formula & symmetry & method & result \\
\hline
ReNiSb & F-43m & DFT (PBEsol) & calculated VBM–CBM gap 0.0 eV \\
Cs$_2$FI & P4/mbm & DFT-LDA & formation energy per atom -2.3 eV per atom \\